Computed values

DFT-r2SCAN predicts that CaYCu2Ga4(010) surface (space group No. 38) (10.6 Å thick) has a work function of 3.92 eV.

DFT-r2SCAN predicts that nickel-site iron in Ni3Ga7 (space group No. 229) (1-in-12 replacement) has a density of states within about 0.4 eV of the Fermi level of 0.332 states/eV per atom.

PET-MAD-S 1.6 (machine-learned potential) predicts that ZrTa2Ge6 (space group C222) has a shear modulus (Hill average) of 95.44 GPa, a Young's modulus (Hill average) of 229.3 GPa, a highest zone-centre vibration of the computed cell of 257.1 cm⁻¹, an energy of mixing from ZrGe2 and TaGe2 in the P6222 structure of 0.885 meV/atom, a Poisson's ratio (Hill average) of 0.201 and a longitudinal speed of sound in a polycrystal of 5.091 km/s.

DFT-PBEsol predicts that In3Ga2P2Sb3 (space group No. 160) has a volume of 28.5 Å³ per atom.

DFT-r2SCAN gives Cu5Al4(110) surface (space group No. 139) (16.7 Å thick) a density of states within about 0.2 eV of the Fermi level of 0.328 states/eV per atom.

PET-MAD-S 1.6 (machine-learned potential) gives Ca3Ag2Zn(101) surface (space group No. 123) (13.8 Å thick) a surface energy of 0.87 J/m².

DFT-PBEsol gives the (10-10) surface of Sc3Ru3Ge2Si (space group P-62m) (17.9 Å film) a surface energy of 2.15 J/m².

HISS gives aluminum-site iridium in NiAs-type aluminum monophosphide (space group No. 194) (with 4.17% iridium) a density of states within about 0.4 eV of the Fermi level of 0.069 states/eV per atom.

MS-PBEl predicts that AgHg2InS4 (space group Cm) (remark: doubtful: it includes the strain energy of another functional's geometry) has an energy of formation of -0.21 eV per atom.

HSEsol predicts that Sc2TaNbGe2(001) surface (space group No. 115) (7.4 Å thick) has a calculated band gap of 0.00 eV.

DFT-r2SCAN predicts that oxygen-site phosphorus in anticotunnite dilithium oxide (with 12.5% phosphorus) has a mean distance from the doped site to its 7 nearest neighbours of 2.458 Å and a change in volume per atom of 23.88 %.

r2SCAN+D3(BJ) gives a free-standing 2D crystal of ZrS2I2 (space group No. 2) (1L nanosheet) an energy of formation of -1.25 eV per atom.